Compound; Symmetry; Case; Theory; Remark; Result
AuAg3; C2/m; neutral Au vacancy, 36-atom cell; r2SCAN meta-GGA; -; average DOS within approximately ±0.4 eV of the Fermi level 0.258 states/eV per atom
Mn₄Fe₃Ni₅; Cm; Pd at the Ni position (site 5 of 5), 1 in 15; GGA-PBEsol; "not the ground state; doubtful"; substitutional energy 0.36 eV
WMo₅N₃; P3m1; neutral vacancy on the N sublattice (site 1 of 3), 36-atom cell; r²SCAN+SOC; -; average DOS within approximately ±0.4 eV of the Fermi level 0.597 states/eV per atom
Sc₂Co₃In; P6₃/mmc; -; rev-vdW-DF2; doubtful; magnetic moment 0.20 Bohr magnetons per atom